{"formula": "orthorhombic ordered Na0.5Li0.5YCl4", "sg": "Cmmm", "xc": "r2SCAN+rVV10", "electron m* (∥ c) [m_0]": 0.56, "electron mass parallel to the b-axis [m_0]": 7.0, "electron effective mass along a [m_0]": 10}
{"formula": "orthorhombic C2H4N6O", "sg": "Pnn2", "xc": "r2SCAN+rVV10", "electron m* (∥ c) [m_0]": 2.2, "electron mass parallel to the b-axis [m_0]": 16}
{"formula": "Li2TiSiO5", "sg": "P4/nmm", "xc": "DFT (r2SCAN)", "me* in the ab plane [m_0]": 2.3, "electron m* (∥ c) [m_0]": 8.6}
{"formula": "Sr4Zr3O10", "sg": "I4/mmm", "xc": "DFT (r2SCAN)", "me* in the ab plane [m_0]": 0.38, "electron m* (∥ c) [m_0]": 38}
{"formula": "monoclinic LaCuTe2", "sg": "P2/m", "xc": "r2SCAN+rVV10", "effective mass of conduction electrons along a direction inclined 20° to the reciprocal lattice vector a* [m_0]": 0.28, "electron m* at 20° relative to the c axis [m_0]": 0.44, "electron mass parallel to the b-axis [m_0]": 0.54}
{"formula": "rhombohedral PbMgO3", "sg": "R3c", "xc": "DFT (r2SCAN)", "me* in the ab plane [m_0]": 0.31, "electron m* (∥ c) [m_0]": 0.33}
{"formula": "orthorhombic NH4VO2(HPO4)", "sg": "Pca2_1", "xc": "r2SCAN+rVV10", "electron effective mass along a [m_0]": 1.9}
{"formula": "C12H6MnN2O4", "sg": "C2/c", "xc": "r2SCAN+rVV10", "effective mass of conduction electrons along a direction inclined 8° to the reciprocal lattice vector a* [m_0]": 2.6, "electron m* at 8° relative to the c axis [m_0]": 6.9, "electron mass parallel to the b-axis [m_0]": 26}
{"formula": "monoclinic CeCmCl5", "sg": "P2_1/m", "xc": "r2SCAN+U", "electron mass parallel to the b-axis [m_0]": 5.6}
{"formula": "orthorhombic Sn4OS3", "sg": "Pmn2_1", "xc": "r2SCAN+rVV10", "electron mass parallel to the b-axis [m_0]": 0.24, "electron effective mass along a [m_0]": 1.1, "electron m* (∥ c) [m_0]": 3.0}
{"formula": "orthorhombic EuCuScSeS2", "sg": "Cmcm", "xc": "DFT (r2SCAN)", "electron effective mass along a [m_0]": 0.57, "electron m* (∥ c) [m_0]": 1.5, "electron mass parallel to the b-axis [m_0]": 2.6}
{"formula": "rhombohedral RbInI2", "sg": "R-3m", "xc": "r2SCAN+rVV10", "me* in the ab plane [m_0]": 0.35, "electron m* (∥ c) [m_0]": 1.1}
{"formula": "rhombohedral ordered Mg0.5Cd0.5S", "sg": "R-3m", "xc": "DFT (r2SCAN)", "me* in the ab plane [m_0]": 0.32, "electron m* (∥ c) [m_0]": 0.29}
{"formula": "monoclinic Sr2Pb2Cu3CmO8", "sg": "P2/m", "xc": "DFT (r2SCAN)", "electron mass parallel to the b-axis [m_0]": 0.71, "electron effective mass along a [m_0]": 0.77, "electron m* (∥ c) [m_0]": 2.9}
{"formula": "triclinic Mn3Cr2V(PO4)6", "sg": "P1", "xc": "r2SCAN+U", "[11−1]-direction electron mass [m_0]": 0.91, "electron effective mass at 10° from [1−11] [m_0]": 3.3, "electron effective mass at 9° from [1−1−1] [m_0]": 4.4}
{"formula": "triclinic C17H17N3O3", "sg": "P-1", "xc": "r2SCAN+rVV10", "electron m* at 6° relative to the c axis [m_0]": 2.1, "effective mass of conduction electrons along a direction inclined 23° to the reciprocal lattice vector a* [m_0]": 6.2, "electron effective mass at 19° from [1−10] [m_0]": 8.1}
{"formula": "monoclinic CePrBr5", "sg": "P2_1/m", "xc": "r2SCAN+rVV10", "electron mass parallel to the b-axis [m_0]": 5.9, "electron effective mass along a [m_0]": 15}
{"formula": "orthorhombic K2AgSrCl5", "sg": "Cmc2_1", "xc": "r2SCAN+rVV10", "electron effective mass along a [m_0]": 0.40, "electron m* (∥ c) [m_0]": 0.45, "electron mass parallel to the b-axis [m_0]": 0.59}
{"formula": "AgTe3I", "sg": "Pmna", "xc": "r2SCAN+rVV10", "electron m* (∥ c) [m_0]": 0.29, "electron mass parallel to the b-axis [m_0]": 0.66, "electron effective mass along a [m_0]": 2.2}
{"formula": "orthorhombic EuBeH4", "sg": "Pnma", "xc": "DFT (r2SCAN)", "electron mass parallel to the b-axis [m_0]": 0.99, "electron m* (∥ c) [m_0]": 1.1, "electron effective mass along a [m_0]": 1.3}
{"formula": "rhombohedral CaPb3Br8", "sg": "R-3m", "xc": "r2SCAN+rVV10", "me* in the ab plane [m_0]": 0.33, "electron m* (∥ c) [m_0]": 17}
{"formula": "moschelite (mercurous iodide)", "xc": "r2SCAN+rVV10", "me* in the ab plane [m_0]": 0.78, "electron m* (∥ c) [m_0]": 0.087}
{"formula": "trigonal NbVCl6", "sg": "P-31m", "xc": "r2SCAN+U+rVV10", "me* in the ab plane [m_0]": 5.7, "electron m* (∥ c) [m_0]": 6.0}
{"formula": "orthorhombic CaTi5O11", "sg": "Pnma", "xc": "DFT (r2SCAN)", "electron m* (∥ c) [m_0]": 2.0, "electron mass parallel to the b-axis [m_0]": 7.9, "electron effective mass along a [m_0]": 11}